Formula	Case	Method	Result
AlN (aluminum nitride)	pair made of B on the Al site and C on the N site, charge 0, spin 1/2, about C1 symmetry, nucleus: Al with 3 N at 1.87 to 1.91 Å and 1 C at 2.02 Å, 2.02 Å from the atom with the most spin	PBEsol on HSE06 geometries	²⁷Al C_Q 4.21 MHz; Voronoi spin population of the atom 0.027 electrons
alpha-alumina	Mo on the Al site, charge -1, spin 1, about C3 symmetry, nucleus: Al with 6 O at 1.85 to 2.00 Å, 3.57 Å from the atom with the most spin, mean of 3 alike	HSE06	²⁷Al C_Q -5.75 MHz; nuclear quadrupole coupling asymmetry η 0.34; Voronoi spin population of the atom 0.003 electrons; site-projected net spin of s character (PAW sphere) 0.001 electrons; p-orbital spin population in the atom's PAW sphere 0.001 electrons; integrated d spin density inside the atomic PAW sphere 0.001 electrons